First-principles data

[RPBE] O diffusion along the Σ5 (001) twist grain boundary in fcc Ir (remark: the same calculation in r2SCAN missed its lab check): excess energy of O on a substitutional site over the most favorable O configuration there = 0.00 eV, relative energy of interstitial O, referenced to the most stable O state there = 0.15 eV